Simulation summary

K2Mo2O5(SeO3)2 (Pnma, No. 62)
functional: DFT-r2SCAN
nearest neighbours (Se–O): 1.69 Å
nearest neighbours (Mo–O): 1.71 Å
nearest neighbours (K–O): 2.67 Å

Co2Zn2Ga (P4/mbm, No. 127)
functional: DFT-r2SCAN
nearest neighbours (Co–Co): 2.24 Å
nearest neighbours (Co–Ga): 2.30 Å
nearest neighbours (Co–Zn): 2.55 Å